DFT results

Crystal, Space group, Method, Enthalpy of formation [eV per atom]
In3Al4P7, R3m, SOGGA11, -0.50